Calculated properties

Within r2SCAN meta-GGA, Y2Pt4Zn3Ga [P-4m2] is found to have a volume per atom of 18.1 Å^3/atom.